Computed values

SrSn₂Se₅ in Pna2₁ by r2SCAN → computed band gap 0.6 eV
BaHfSnTe₅ in Pmc2₁ by r2SCAN → volume 36 Å³/atom